Simulation summary

* trigonal HfSTe in P3m1, no. 156, isolated sheet, 2L: PBE+D3(BJ) (remark: doubtful) work function Φ 4.64 eV
* trigonal Co3ZnSi5 in P3m1, no. 156, (11-20)-oriented surface, slab thickness = 5.7 Å: WC work function Φ 4.56 eV
* trigonal GeSi3C3Sn in P3m1, no. 156, (11-20)-oriented surface, slab thickness = 6.7 Å: PBE+D3 work function Φ 4.37 eV
* orthorhombic FeCoB in Fmmm, no. 69, (110)-oriented surface, slab thickness = 3.5 Å: DFT (PBEsol) work function Φ 4.51 eV
* tetragonal diiron arsenide (Fe2As) in P4/nmm, no. 129, (001)-oriented surface, slab thickness = 5.8 Å: revPBE work function Φ 4.01 eV
* titanium (Ti), (10-10) surface slab, approximately 11 Å thick, with Ta on the outermost Ti sites: DFT (PBEsol) work function Φ 4.01 eV
* copper(II) oxide (CuO), (101) surface slab, approximately 10 Å thick, with S on the outermost O sites: RPBE+D3 work function Φ 5.22 eV
* orthorhombic TaPtSi2 in Pmn2_1, no. 31, (100)-oriented surface, slab thickness = 3.5 Å: DFT (PBE) work function Φ 4.44 eV
* cubic IrCoAl2 in Fm-3m, no. 225, (110)-oriented surface, slab thickness = 4.1 Å: RPBE work function Φ 4.61 eV
* Al2CS in R-3m, (11-20) surface, 8.0 Å film: DFT (PBE) work function Φ 4.76 eV
* ruthenium monophosphide (RuP), (100) surface slab, approximately 8 Å thick, with Sb on the outermost P sites: DFT (PBE) work function Φ 4.32 eV
* Ta2Te3S, isolated sheet: revPBE work function Φ 4.90 eV
* 1T-platinum diselenide in P-3m1, no. 164, isolated sheet, 3L: DFT (PBE) work function Φ 4.58 eV
* monoclinic BaSrRh4Ge4 in C2/m, no. 12, (010)-oriented surface, slab thickness = 8.4 Å: DFT (r2SCAN) work function Φ 3.88 eV
* WC-type tantalum monocarbide in P-6m2, no. 187, (11-20)-oriented surface, slab thickness = 7.6 Å: DFT (PBEsol) work function Φ 4.05 eV; vs experiment: TaC (Fm-3m): work function 3.7 eV (in vacuum, approximate)
* trigonal tellurium in P3_121, no. 152, (0001)-oriented surface, slab thickness = 4.0 Å: PBEsol+D3 work function Φ 3.94 eV; vs experiment: Te (P3121): work function 4.7 eV (contact potential)
* ScGe in Cmcm, (010) surface, 10.0 Å film: DFT-LDA work function Φ 2.66 eV
* diyttrium carbide (Y2C), (11-20) surface slab, slab thickness of about 7 Å: DFT-LDA work function Φ 2.94 eV
* C49-titanium disilicide, (001)-oriented surface, slab thickness = 7.1 Å: optB88-vdW work function Φ 4.65 eV; vs experiment: TiSi2 (Fddd): work function 4 eV (approximate mid-value of reported values)
* rhombohedral Sn4As3 in R-3m, no. 166, (10-11)-oriented surface, slab thickness = 10.6 Å: DFT (PBE) work function Φ 4.44 eV
* AsPTe3, neutral vacancy on the tellurium sublattice (VTe) (next to 3 P) in a sheet, simulation box of 30 atoms: revPBE+D3(BJ) (remark: doubtful: the k-mesh, or the interpolation on it, may be too coarse) work function Φ 3.84 eV
* BaSrMg2, (010) surface slab, approximately 8 Å thick, indexed in the ordered unit cell, with Ca on the outermost Ba sites: DFT (PBE) work function Φ 2.59 eV
* alpha-ThSi2-type lanthanum disilicide, (100)-oriented surface, slab thickness = 6.4 Å: DFT (PBE) work function Φ 3.57 eV
* tetragonal MoCrB2 in I4_1md, no. 109, (110)-oriented surface, slab thickness = 5.4 Å: DFT (PBE) (remark: doubtful) work function Φ 4.82 eV
* monoclinic GaAl3 in C2/m, no. 12, (010)-oriented surface, slab thickness = 14.6 Å: DFT (PBE) work function Φ 4.12 eV
* WSeTe, arsenic incorporated on the tellurium sublattice (AsTe) in a sheet, substituted fraction x = 1/12: DFT-LDA (remark: doubtful) work function Φ 5.01 eV
* AlB2-type lutetium disilicide, (11-20)-oriented surface, slab thickness = 8.2 Å: DFT (PBE) work function Φ 3.97 eV
* Co in Fd-3m, (001) surface, 4.3 Å film: DFT (PBE) work function Φ 4.25 eV; vs experiment: Co (hcp, P63/mmc): work function 5 eV
* alpha-AgF2 in Pbca, sheet, 1 layer: DFT-LDA work function Φ 7.43 eV
* Cd2SbPS6, neutral antimony-on-cadmium antisite defect (SbCd) in a sheet, simulation box of 30 atoms: RPBE (remark: doubtful) work function Φ 4.60 eV
* TaMoS4, isolated sheet: revPBE (remark: doubtful) work function Φ 5.88 eV
* rock-salt HfC in Fm-3m, (001) surface, 13.8 Å film: WC work function Φ 3.98 eV; vs experiment: HfC (Fm-3m): work function 3.3 eV (approximate value)